Ta₄ZnGaC₂ in P6̄m2, hexagonal, (112̄0) facet, film thickness 7.7 Å by r2SCAN+SOC → work function 3.8 eV
In₂TeS, neutral missing In atom (VIn) (next to 1 In and 3 Te) in a sheet, cell size N_atoms = 36 by rev-vdW-DF2 (remark: doubtful) → work function 5.8 eV
Sr₂PtI in P2₁/m, monoclinic, (010) facet, film thickness 8.9 Å by r2SCAN → work function 2.4 eV
LaPt₂SnP in P4/nmm, tetragonal, (110) facet, film thickness 4.5 Å by HSE06 → work function 4.1 eV
CoSn₈ in P6̄2m, hexagonal, (101̄0) facet, film thickness 6.9 Å by r2SCAN → work function 4.2 eV
TaMo₄Se₁₀ in P1, triclinic, 2D sheet, 2-layer by MS1 → work function 5.5 eV
Ag₅Al₂ in I4/mmm, tetragonal, (110) facet, film thickness 8.7 Å by LDA → work function 4.5 eV
LiFePb₂O₆ in C2/c, monoclinic, (001) facet, film thickness 8.5 Å by HSE06 (remark: not the ground state) → work function 6.2 eV
Rh₂Pt in Pnma, orthorhombic, (100) facet, film thickness 10.8 Å by r2SCAN+SOC → work function 4.7 eV
La₃Pd₂CuIn₃ in P6̄2m, hexagonal, (101̄0) facet, film thickness 19.7 Å by r2SCAN → work function 2.7 eV
Zr3As2, (001) film, about 10 Å thick, with Ta for the outermost Zr by PBEsol → work function 4.2 eV
LaPtGa₂Al in Imm2, orthorhombic, (100) facet, film thickness 8.5 Å by HSE06 → work function 3.8 eV
Hf₆Sn₂Ge, slab model of the (101̄0) surface, thickness t ≈ 13 Å (ordered-cell indices), Zn substitution at the outermost Sn sites by r2SCAN → work function 3.8 eV
Ti₅CuAl₄ in P4/mmm, tetragonal, (101) facet, film thickness 8.3 Å by r2SCAN → work function 3.8 eV
HfCoSi in Pnma, orthorhombic, (001) facet, film thickness 14.0 Å by r2SCAN+rVV10+SOC → work function 3.7 eV
Ir2Rh in P4/mmm, (110) surface, 7.6 Å film by r2SCAN+SOC → work function 5.4 eV